DFT results

At the TASK on r2SCAN geometries level, oxygen-doped SiGe (F-43m) with a dopant concentration of 3.7×10²⁰ atoms/cm³ (1.56% of the germanium replaced) (ordered alloy, periodic array of neutral dopants, at the undoped r2SCAN lattice, site symmetry mm2, no spin-orbit coupling) (remark: not checked against measurements) shows a VBM shift upon doping, with host-core alignment of -0.056 eV, a remaining spectral weight at the top of the valence band of 87 %, a projection of the VBM state onto O of 0.4 %, a ΔE_C on doping (host-core aligned) of -0.040 eV, a fraction of spectral weight preserved at the conduction band edge of 83 % and an O character at the bottom of the conduction band of 1.8 %.
According to TASK on r2SCAN geometries, the R3m phase of InGaZnO4 with antimony impurities occupying 4% of the indium lattice sites (4.9×10²⁰ per cm³) (periodically doped crystal, Ga and Zn segregated by layer, neutral dopants, cell held at the pristine r2SCAN size and shape, no spin-orbit interaction) (remark: not checked against measurements) has a VBM shift upon doping, with host-core alignment of -0.006 eV, a remaining spectral weight at the top of the valence band of 100 % and a projection of the VBM state onto Sb of 0.0 %.
According to LAK on r2SCAN geometries, fluorine-doped c-SrTiO3 (Pm-3m) (F on 4.17% of O sites, 2.1×10²¹ F atoms per cm³) (periodically repeated neutral dopants, lattice constants fixed at the undoped r2SCAN values, no SOC) (remark: not checked against measurements; forms that distort the whole host were lower) has a VBM shift upon doping, with host-core alignment of -0.090 eV, a remaining spectral weight at the top of the valence band of 88 %, a projection of the VBM state onto F of 0.1 %, a ΔE_C on doping (host-core aligned) of 0.126 eV, a fraction of spectral weight preserved at the conduction band edge of 97 % and a F character at the bottom of the conduction band of 0.0 %.
At the r2SCAN on r2SCAN+rVV10 geometries level, HfS2 (P-3m1) with P on 1.04% of the S sites (3.1×10²⁰ cm⁻³) (bulk layered crystal, periodic array of neutral dopants, at the undoped r2SCAN+rVV10 lattice, no spin-orbit coupling) (remark: not checked against measurements) shows a VBM shift upon doping, with host-core alignment of 0.007 eV, a remaining spectral weight at the top of the valence band of 68 %, a projection of the VBM state onto P of 3.9 %, an E_v(minority spin) − E_v(majority spin) of -0.048 eV, a ΔE_C on doping (host-core aligned) of 0.010 eV and a fraction of spectral weight preserved at the conduction band edge of 99 %.
According to LAK on r2SCAN geometries, the P63mc phase of GaN incorporating 1.2×10²¹ Hf atoms per cm³ in place of 2.78% of its Ga atoms (periodically repeated neutral dopants, lattice constants fixed at the undoped r2SCAN values, no SOC) (remark: not checked against measurements) has a VBM shift upon doping, with host-core alignment of -0.072 eV, a remaining spectral weight at the top of the valence band of 92 %, a projection of the VBM state onto Hf of 0.4 %, a ΔE_C on doping (host-core aligned) of -0.022 eV, a fraction of spectral weight preserved at the conduction band edge of 99 % and a Hf character at the bottom of the conduction band of 0.7 %.
At the TASK on r2SCAN geometries level, aluminum-doped GaAs (F-43m) with a dopant concentration of 3.4×10²⁰ atoms/cm³ (1.56% of the gallium replaced) (periodically repeated neutral dopants, lattice constants fixed at the undoped r2SCAN values, no SOC) (remark: not checked against measurements) shows a VBM shift upon doping, with host-core alignment of -0.009 eV, a remaining spectral weight at the top of the valence band of 100 %, a projection of the VBM state onto Al of 0.2 %, a ΔE_C on doping (host-core aligned) of 0.016 eV, a fraction of spectral weight preserved at the conduction band edge of 99 % and an Al character at the bottom of the conduction band of 0.2 %.
According to TASK on r2SCAN+rVV10 geometries, Br-doped 2H-MoS2 (P63/mmc) with 2.08% of S sites substituted (7.7×10²⁰ cm⁻³) (3D bulk layered phase, charge-neutral ordered dopants, undoped r2SCAN+rVV10 cell, 3m dopant site, no spin-orbit) (remark: not checked against measurements; another form is close in energy, and other methods may prefer it; its carriers are neither clearly free nor bound) has a VBM shift upon doping, with host-core alignment of -0.018 eV, a remaining spectral weight at the top of the valence band of 99 %, a projection of the VBM state onto Br of 0.2 % and an E_v(minority spin) − E_v(majority spin) of 0.032 eV.
At the LAK on r2SCAN geometries level, the P63mc phase of AlN incorporating 3.0×10²¹ Te atoms per cm³ in place of 6.25% of its N atoms (periodically repeated neutral dopants, lattice constants fixed at the undoped r2SCAN values, no SOC) (remark: not checked against measurements; the structure may be peculiar to so small a cell) shows a VBM shift upon doping, with host-core alignment of 0.503 eV, a remaining spectral weight at the top of the valence band of 56 %, a projection of the VBM state onto Te of 30 % and an E_v(minority spin) − E_v(majority spin) of 0.020 eV.
At the TASK on r2SCAN geometries level, the 4H polytype of SiC (P6₃mc) with selenium substituted for 6.25% of its carbon atoms (3.0×10²¹ dopants per cm³) (neutral impurity under periodic boundary conditions, hexagonal-layer site surrounded by 4 Si, site-symmetry group 3m, cell held at the undoped r2SCAN lattice, without spin-orbit coupling) (remark: not checked against measurements; the structure may be peculiar to so small a cell; another form is close in energy, and other methods may prefer it) shows a VBM shift upon doping, with host-core alignment of 0.179 eV, a remaining spectral weight at the top of the valence band of 70 % and a projection of the VBM state onto Se of 28 %.
At the DFT-r2SCAN level, tin-doped AlAs (F-43m) with a dopant concentration of 6.8×10²⁰ atoms/cm³ (3.12% of the aluminum replaced) (periodically repeated neutral dopants, lattice constants fixed at the undoped r2SCAN values, no SOC) (remark: not checked against measurements; its carriers are neither clearly free nor bound) shows a VBM shift upon doping, with host-core alignment of -0.032 eV, a remaining spectral weight at the top of the valence band of 99 %, a projection of the VBM state onto Sn of 0.9 %, a ΔE_C on doping (host-core aligned) of -0.046 eV, a fraction of spectral weight preserved at the conduction band edge of 99 % and a Sn character at the bottom of the conduction band of 5.2 %.
According to LAK on r2SCAN geometries, lithium-doped CdTe (F-43m) with a dopant concentration of 4.5×10²⁰ atoms/cm³ (3.12% of the cadmium replaced) (non-SOC calculation, ordered array of charge-neutral dopants, undoped r2SCAN+rVV10 cell parameters) (remark: not checked against measurements) has a VBM shift upon doping, with host-core alignment of 0.030 eV, a remaining spectral weight at the top of the valence band of 99 %, a projection of the VBM state onto Li of 0.2 %, a ΔE_C on doping (host-core aligned) of 0.086 eV, a fraction of spectral weight preserved at the conduction band edge of 98 % and a Li character at the bottom of the conduction band of 0.3 %.
According to TASK on r2SCAN geometries, aluminum-doped GaAs (F-43m) with a dopant concentration of 6.9×10²⁰ atoms/cm³ (3.12% of the gallium replaced) (periodically repeated neutral dopants, lattice constants fixed at the undoped r2SCAN values, no SOC) (remark: not checked against measurements) has a VBM shift upon doping, with host-core alignment of -0.019 eV, a remaining spectral weight at the top of the valence band of 100 %, a projection of the VBM state onto Al of 0.4 %, a ΔE_C on doping (host-core aligned) of 0.028 eV, a fraction of spectral weight preserved at the conduction band edge of 97 % and an Al character at the bottom of the conduction band of 0.3 %.